When an O atom (neighbours Ga at 1.85 Å (which has 4 O), In at 2.16 Å (6 O), In at 2.24 Å (6 O), Zn at 2.30 Å (4 O); 2.74 Å from the defect) at interstitial H (charge 0; as H on metal; nearest metals Zn at 1.8 Å, In at 2.7 Å, In at 3.0 Å, Zn at 3.4 Å and Zn at 3.5 Å) in InGaZnO4 (amorphous, low density, 5.24 g/cm³) is calculated with HSE06 on r2SCAN geometries (remark: a learned potential made the glass; this form is never the stable one in HSE06), the local s spin magnetization inside the PAW sphere is 0.003 electrons and the p component of the local spin magnetization in the PAW sphere is 0.054 electrons.